Computed values

formula; symmetry; system; functional; remark; result
Ta2C; P-3m1; interstitial N, most stable site, N next to 6 Ta and 2 C, N taken from NH3 with release of H2; PBEsol on rescaled r2SCAN geometries; not checked against measurements; "solution energy (without zero-point energy) -0.42 eV; solution energy (with zero-point energy from r2SCAN) -0.82 eV"
nitrided 4H-SiC/SiO2 stack with (0001) and (000-1) interfaces; -; "C atom (bonded to 4 Si at 1.83 to 1.90 Å; 2.2 Å from the defect's centre; 4.0 Å into the 4H-SiC from the interface at the Si face (0001) of 4H-SiC) at interstitial H (charge -1; 2.5 Å into the 4H-SiC from the interface at the Si face (0001) of 4H-SiC) in a stack"; r2SCAN ΔSCF on HSE06 geometries; "atoms' shifts narrowly missed their lab check; one small model of the interface"; core-level C 1s binding-energy shift (relative to the mean line inside the 4H-SiC without the defect) -0.96 eV
gaseous V(NHMe)4; -; name: tetrakis(methylamido)vanadium; ωB97X-D3(BJ); -; "V-N distance (center to ligand) 1.849 Å; smallest N-V-N angle 106 degrees; largest N-V-N angle 115 degrees"
bulk crystalline CuCl2; C2/m; etch reaction CuCl2(s) + CF3COOH(g) → CuCl(CF3COO)(g) + HCl(g); HSE06-D3(BJ)//r2SCAN+rVV10; only r2SCAN+rVV10 has a lab check's verdict; overall reaction energy per atom removed 2.24 eV